DFT results

180° domain wall on the (010) plane of Pca2_1 HfO2, with the tetragonal pattern reversed and the polar layers in register, which is locally Pbca, strained across the polar axis by 0% along a and -3% along b | r2SCAN+rVV10 (remark: not checked against measurements) | theoretical E_gap (of a single domain, on the supercell's k-mesh) 4.9 eV | theoretical E_gap (with the walls, on the supercell's k-mesh) 4.9 eV | ΔE_VBM relative to a single domain -0.01 eV | ΔEc relative to a single domain -0.05 eV
ScSi (Cmcm), (010) surface, outer planes as cut: Sc/Sc/Si/Si at depths of 0.0/2.2/2.8/4.4 Å, axes: 4.0 × 9.9 × 3.7 Å | optB88-vdW//rev-vdW-DF2 (remark: not checked against measurements) | work function φ 3.0 eV
gaseous dicobalt hexacarbonyl tert-butylacetylene (CCTBA), Co atom (bonded to 5 C and Co; one of 2 alike), isolated, in vacuum | HSE06 ΔSCF on r2SCAN+rVV10 geometries (remark: less sure for a transition metal in a compound) | core-level Co 2p3/2 binding-energy shift (relative to Co bonded to 7 C in gaseous CoCp(CO)2) 0.16 eV
V_O in amorphous In-Ga-Zn-O (In:Ga:Zn = 10:1:1 at. ratio), mean across samples, EF at CBM, reservoir ½O2 | HSE06 (relaxed in HSE06) (remark: a learned potential made the glass; not checked against measurements) | E_f + Em (lowest formation energy, long-range migration barrier), q = +2 2.51 eV
H interstitial in 2:1:1 (In:Ga:Zn) amorphous In-Ga-Zn oxide, charge -1, H coordinated by 2 Ga (1.69 Å, 1.71 Å), nearest-neighbour O of H at 2.48 Å | DFT (r2SCAN) (remark: a learned potential made the glass; this method's wavenumbers just missed their lab check) | maximum harmonic vibrational wavenumber of H 1668 cm^-1 | Bader atomic charge of H -0.47 e
an extra Zn atom in fluorosilicate glass (SiOF) with 7% F, mean over cells' lowest sites | r2SCAN+rVV10 on r2SCAN geometries (remark: not checked against measurements; the glass is a bond-switching model) | double donor level (1+/2+) above Ev 2.36 eV | donor level (0/1+) above Ev 2.51 eV
InGaZnO4 in the amorphous state, O atom (bonded to 1 Ga and 3 Zn; 3.16 Å from the defect) at interstitial H (charge -1; as a hydroxyl; nearest metals Zn at 2.5 Å, Zn at 2.6 Å, In at 2.6 Å, In at 2.8 Å and Ga at 2.9 Å) | DFT (r2SCAN) (remark: not checked against measurements; a learned potential made the glass; metals trap two of the electrons, and in HSE06 such forms are almost never as stable as charge +1; includes a lasting rearrangement of the glass; without the cell's charged background, about 0.2 eV higher per unit of positive charge; with the core hole its sign may differ) | O 1s BE shift (initial state only) vs. mean O BE of the defect-free film 0.38 eV | O 1s binding energy shift in the initial-state approximation, relative to the same atom without the defect -0.40 eV
AlCl3 adsorbed on OH-terminated amorphous Al2O3 (7.2 OH nm⁻²), molecular adsorbate, areal density 0.90 nm⁻² | rev-vdW-DF2//r2SCAN+rVV10 (remark: not checked against measurements; one small patch, and a learned potential made the glass; the surface is metastable, as it has a lower form; a bond of the surface opens) | adsorption energy per half Al2Cl6 molecule consumed, free Al2Cl6 as reference -1.78 eV
S on O's site near the interface of amorphous Al2O3 on monolayer MoS2, 1.0 Å into the amorphous Al2O3 from interface 1, at a site bonded to 3 Al, Fermi level at the VBM of monolayer MoS2, against orthorhombic S8 and O2 molecules | r2SCAN+rVV10 (remark: one site in one model; includes a wider rearrangement of the stack; not converged with the cell's size; not checked against measurements) | E_form(q = +2) 2.45 eV | E_form(q = +1) 2.91 eV
wurtzite CoO(0001) with 5.7 bridging OH per nm² (a model of native cobalt oxide), reaction O-H* + HfCp(OMe)3 → O-Hf(C5H5)(OMe)2* + MeOH (HfCp(OMe)3 = (cyclopentadienyl)trimethoxohafnium), 1.40 nm² supercell | r2SCAN+rVV10 (remark: this method missed its lab check on barriers) | transition-state level, with the zero of energy at the separated reactants -1.89 eV
cyclo[CH2CH2CH2CH2CH2CH2] adsorbed on Si-terminated tetragonal MoSi2(112) | detailed balance with unit sticking on rev-vdW-DF2 (remark: this method missed its lab check on binding energies) | log10(k_des/s⁻¹) at 200 °C 10.9 | log10(k_des/s⁻¹) at 300 °C 11.6 | log10(k_des/s⁻¹) at 400 °C 12.1
otherwise H-passivated Si(001)-2×1 surface, reaction Si3H8(g) → Si2H5* + SiH3* (dissociative adsorption; Si2H5 goes to the Ge atom and SiH3 to the Si atom) at the two atoms of one dimer (bare Si and bare Ge), 2.36 nm² surface cell | r2SCAN+rVV10 | change in activation energy on including ZPE, with the adsorbed state as the initial state 0.01 eV | zero-point energy correction to the transition-state energy relative to the separated reactants 0.03 eV | zero-point energy correction to the adsorption energy before reaction 0.03 eV | ZPE contribution to the overall reaction energy, from the separated reactants to the product 0.05 eV
the aqueous equilibrium [WO3(OH)]⁻ + H2O2 ⇌ [WO2(O2)(OH)]⁻ + H2O, ligand, in any protonation state: peroxide | PBE0-D3(BJ)/SMD//B3LYP-D4 with 12 explicit outer waters (remark: not checked against measurements, and ωB97M-V/SMD's mean absolute error on binding constants is 1.8 log units) | base-10 logarithm of the equilibrium constant at 25 °C 3.0
the gas-phase dissociative electron attachment e⁻ + PtMe2(cod) → PtMe2⁻ + cod, cod: 1,5-cyclooctadiene | r2SCAN-D4//ωB97X-D3(BJ) (remark: not checked against measurements) | reaction threshold energy from thermochemistry at 0 K 1.77 eV
Cl-decorated Σ5(001) twist GB in fcc-Rh, substitutional solute on the Rh site, 1.38 atoms nm⁻² | r2SCAN + Landauer transport (remark: this method missed its lab check on pure metals' clean boundaries; may not be converged) | impurity-induced excess boundary resistance (resistance × area) 0.051 fΩ m² | resistance–area product (RA) 0.449 fΩ m² | electron reflection coefficient R (mean) 51.7 % | G/A (Landauer) 1.150 ×10¹⁵ S/m²
β-Si3N4(0001) with 6.0 NH2 and 6.0 NH per nm², after replacing 0.7 NH2 per nm² by Cl, reaction NH2(surface) + HCl(g) → Cl(surface) + NH3(g), 1.50 nm² cell | HSE06//r2SCAN+rVV10 (remark: not checked against measurements) | mean energy of reaction for building up this coverage from zero -0.43 eV